Simulation summary

Within DFT-r2SCAN, BaPd2Ge (R-3m, No. 166) is found to have a mean atoms-in-molecules (AIM) charge on Ba of 1.28 e, a mean atoms-in-molecules (AIM) charge on Pd of -0.60 e and a mean atoms-in-molecules (AIM) charge on Ge of -0.08 e.

Nb3Te4Se2 (P3m1, No. 156) was studied in r²SCAN+rVV10, where its mean atoms-in-molecules (AIM) charge on Nb equals 1.31 e, its mean atoms-in-molecules (AIM) charge on Te equals -0.58 e and its mean atoms-in-molecules (AIM) charge on Se equals -0.81 e.

Within r²SCAN+rVV10, SiTe2 (P21/c) is found to have a mean atoms-in-molecules (AIM) charge on Si of 0.85 e and a mean atoms-in-molecules (AIM) charge on Te of -0.42 e.

Within DFT-r2SCAN, Sc2Pd6B (R-3m, No. 166) is found to have a mean atoms-in-molecules (AIM) charge on Sc of 1.70 e, a mean atoms-in-molecules (AIM) charge on Pd of -0.61 e and a mean atoms-in-molecules (AIM) charge on B of 0.24 e.

Within DFT-r2SCAN, La2PtCu3Sn4 (P-4m2, No. 115) is found to have a mean atoms-in-molecules (AIM) charge on La of 1.55 e, a mean atoms-in-molecules (AIM) charge on Pt of -1.31 e, a mean atoms-in-molecules (AIM) charge on Cu of -0.41 e and a mean atoms-in-molecules (AIM) charge on Sn of -0.14 e.

Ca2Al5 (C2/m) was studied in DFT-r2SCAN, where its mean atoms-in-molecules (AIM) charge on Ca equals 1.30 e and its mean atoms-in-molecules (AIM) charge on Al equals -0.52 e.

Within r²SCAN+rVV10, Tl2Po5 (C2/m, No. 12) is found to have a mean atoms-in-molecules (AIM) charge on Tl of 0.39 e and a mean atoms-in-molecules (AIM) charge on Po of -0.15 e.

Within DFT-r2SCAN, Y4RhZn2Al (R-3m, No. 166) is found to have a mean atoms-in-molecules (AIM) charge on Y of 1.49 e, a mean atoms-in-molecules (AIM) charge on Rh of -2.24 e, a mean atoms-in-molecules (AIM) charge on Zn of -1.19 e and a mean atoms-in-molecules (AIM) charge on Al of -1.35 e.

MgIn4Sn3 (Immm) was studied in DFT-r2SCAN, where its mean atoms-in-molecules (AIM) charge on Mg equals 1.51 e, its mean atoms-in-molecules (AIM) charge on In equals -0.12 e and its mean atoms-in-molecules (AIM) charge on Sn equals -0.35 e.

Within DFT-r2SCAN, Sr2CuNiN2 (Pmmm) is found to have a mean atoms-in-molecules (AIM) charge on Sr of 1.42 e, a mean atoms-in-molecules (AIM) charge on Cu of 0.20 e, a mean atoms-in-molecules (AIM) charge on Ni of 0.07 e and a mean atoms-in-molecules (AIM) charge on N of -1.55 e.

Within DFT-r2SCAN, La3Rh6Ge5 (Pmmn, No. 59) is found to have a mean atoms-in-molecules (AIM) charge on La of 1.56 e, a mean atoms-in-molecules (AIM) charge on Rh of -0.69 e and a mean atoms-in-molecules (AIM) charge on Ge of -0.11 e.

Within DFT-r2SCAN, NbCoB2 (Pnma, No. 62) is found to have a mean atoms-in-molecules (AIM) charge on Nb of 1.50 e, a mean atoms-in-molecules (AIM) charge on Co of -0.04 e and a mean atoms-in-molecules (AIM) charge on B of -0.73 e.

Within r²SCAN+rVV10, USbTe (P4/nmm, No. 129) is found to have a mean atoms-in-molecules (AIM) charge on U of 1.60 e, a mean atoms-in-molecules (AIM) charge on Sb of -0.54 e and a mean atoms-in-molecules (AIM) charge on Te of -1.06 e.

Within r²SCAN+rVV10, Ba6SbP2I3 (C2/m, No. 12) is found to have a mean atoms-in-molecules (AIM) charge on Ba of 1.35 e, a mean atoms-in-molecules (AIM) charge on Sb of -1.83 e, a mean atoms-in-molecules (AIM) charge on P of -1.91 e and a mean atoms-in-molecules (AIM) charge on I of -0.83 e.

Within DFT-r2SCAN, Sn3Ge (P-4m2) is found to have a mean atoms-in-molecules (AIM) charge on Sn of 0.11 e and a mean atoms-in-molecules (AIM) charge on Ge of -0.32 e.

Within DFT-r2SCAN, Zr7Ag (Fm-3m, No. 225) is found to have a mean atoms-in-molecules (AIM) charge on Zr of 0.20 e and a mean atoms-in-molecules (AIM) charge on Ag of -1.33 e.

Within r²SCAN+rVV10, AsI3 (arsenic(III) iodide) (P-31m, No. 162) is found to have a mean atoms-in-molecules (AIM) charge on As of 0.65 e and a mean atoms-in-molecules (AIM) charge on I of -0.22 e.

NiFe3Cr2(PO4)6 (P1, No. 1) was studied in r²SCAN+U, where its mean atoms-in-molecules (AIM) charge on Ni equals 1.62 e, its mean atoms-in-molecules (AIM) charge on Fe equals 2.04 e, its mean atoms-in-molecules (AIM) charge on Cr equals 2.01 e, its mean atoms-in-molecules (AIM) charge on P equals 3.90 e and its mean atoms-in-molecules (AIM) charge on O equals -1.46 e.

Within r²SCAN+U, CuNiRhF6 (P4_2nm, No. 102) is found to have a mean atoms-in-molecules (AIM) charge on Cu of 1.14 e, a mean atoms-in-molecules (AIM) charge on Ni of 1.50 e, a mean atoms-in-molecules (AIM) charge on Rh of 1.51 e and a mean atoms-in-molecules (AIM) charge on F of -0.69 e.

Within r²SCAN+rVV10, CeHIBr (P-3m1) is found to have a mean atoms-in-molecules (AIM) charge on Ce of 1.84 e, a mean atoms-in-molecules (AIM) charge on H of -0.60 e, a mean atoms-in-molecules (AIM) charge on I of -0.58 e and a mean atoms-in-molecules (AIM) charge on Br of -0.66 e.

Within DFT-r2SCAN, Ba2SnIr3O12 (C2, No. 5) is found to have a mean atoms-in-molecules (AIM) charge on Ba of 1.69 e, a mean atoms-in-molecules (AIM) charge on Sn of 2.56 e, a mean atoms-in-molecules (AIM) charge on Ir of 2.20 e and a mean atoms-in-molecules (AIM) charge on O of -1.04 e.

Within DFT-r2SCAN, MgSn (C2/m, No. 12) is found to have a mean atoms-in-molecules (AIM) charge on Mg of 1.49 e and a mean atoms-in-molecules (AIM) charge on Sn of -1.49 e.

Within r²SCAN+rVV10, K2CdTe2 (Ibam, No. 72) is found to have a mean atoms-in-molecules (AIM) charge on K of 0.80 e, a mean atoms-in-molecules (AIM) charge on Cd of 0.51 e and a mean atoms-in-molecules (AIM) charge on Te of -1.06 e.

CaCo2As2 (I4/mmm) was studied in DFT-r2SCAN, where its mean atoms-in-molecules (AIM) charge on Ca equals 1.41 e, its mean atoms-in-molecules (AIM) charge on Co equals 0.00 e and its mean atoms-in-molecules (AIM) charge on As equals -0.70 e.

CsNpBr4 (Cmcm, No. 63) was studied in r²SCAN+U, where its mean atoms-in-molecules (AIM) charge on Cs equals 0.88 e, its mean atoms-in-molecules (AIM) charge on Np equals 2.00 e and its mean atoms-in-molecules (AIM) charge on Br equals -0.72 e.

AgAu6 (P4/mmm, No. 123) was studied in DFT-r2SCAN, where its mean atoms-in-molecules (AIM) charge on Ag equals 0.31 e and its mean atoms-in-molecules (AIM) charge on Au equals -0.05 e.

Sc8P4S3 (C2/m) was studied in DFT-r2SCAN, where its mean atoms-in-molecules (AIM) charge on Sc equals 1.55 e, its mean atoms-in-molecules (AIM) charge on P equals -1.91 e and its mean atoms-in-molecules (AIM) charge on S equals -1.58 e.

Within DFT-r2SCAN, Ti6NiS2 (P-62m, No. 189) is found to have a mean atoms-in-molecules (AIM) charge on Ti of 0.97 e, a mean atoms-in-molecules (AIM) charge on Ni of -2.21 e and a mean atoms-in-molecules (AIM) charge on S of -1.80 e.

Within DFT-r2SCAN, Li4Be3(PO4)3I (P-43n, No. 218) is found to have a mean atoms-in-molecules (AIM) charge on Li of 0.91 e, a mean atoms-in-molecules (AIM) charge on Be of 1.77 e, a mean atoms-in-molecules (AIM) charge on P of 3.90 e, a mean atoms-in-molecules (AIM) charge on O of -1.65 e and a mean atoms-in-molecules (AIM) charge on I of -0.83 e.

ZrPd8Sn2 (C2/m, No. 12) was studied in DFT-r2SCAN, where its mean atoms-in-molecules (AIM) charge on Zr equals 1.82 e, its mean atoms-in-molecules (AIM) charge on Pd equals -0.42 e and its mean atoms-in-molecules (AIM) charge on Sn equals 0.77 e.

Within DFT-r2SCAN, La6Ag5Au (Cmmm, No. 65) is found to have a mean atoms-in-molecules (AIM) charge on La of 1.35 e, a mean atoms-in-molecules (AIM) charge on Ag of -1.28 e and a mean atoms-in-molecules (AIM) charge on Au of -1.72 e.

Within DFT-r2SCAN, La3Mg7Sn4 (C2/m, No. 12) is found to have a mean atoms-in-molecules (AIM) charge on La of 1.25 e, a mean atoms-in-molecules (AIM) charge on Mg of 1.01 e and a mean atoms-in-molecules (AIM) charge on Sn of -2.70 e.